Simulation summary

amorphous In-Zn-O with In:Zn = 1:5, O atom (bonded to 2 In and 2 Zn; 3.19 Å from the defect) at an O vacancy holding two H (charge 0; as two H on metals; the missing O was bonded to 3 In; nearest metals In at 2.0 Å, In at 2.3 Å, In at 2.8 Å, Zn at 3.5 Å and Zn at 3.6 Å); DFT-r2SCAN (remark: such values missed their lab check; a learned potential made the glass); quadrupole coupling C_Q of ¹⁷O: 1.74 MHz; field-gradient asymmetry η: 0.77
aqueous oxidation of the Si-Si bond of Si(BH3⁻)(SiH3)(OH)-SiH3 (a cluster model of silicon with boron) by HO2⁻, 3 further explicit waters, etchant at 1 mol/L, an alternative to the lowest path found, one-step oxidation; ωB97M-V/SMD//B3LYP-D4 (remark: this method missed its lab check; continuum solvation is poor at so high a charge); Gibbs energy barrier at 25 °C (largest rise from the reactants or any minimum reached first): 66.5 kJ/mol
wurtzite Al0.67Sc0.33N(0001) film sandwiched between Ru-terminated RuAl(001) electrodes under short-circuit conditions, 8 cation planes thick, ordered alloy with zigzag chains of the rarer cation, CsCl-type RuAl strained to fit the film, abrupt single-domain model; TASK on r2SCAN+rVV10 geometries (remark: the same calculation in HSE06 missed its lab check; the electrode is strained by up to 5.5%); electron barrier (interface that the polarization points away from): 1.82 eV; electron barrier (interface that the polarization points toward): 1.15 eV; hole barrier (interface that the polarization points away from): 1.98 eV; hole barrier (interface that the polarization points toward): 2.65 eV
gaseous CrOBr3⁺, cation of: tribromooxochromium; ωB97M-V//ωB97X-D3(BJ) (remark: a ground state's spin is unsure); ground-state spin multiplicity: 1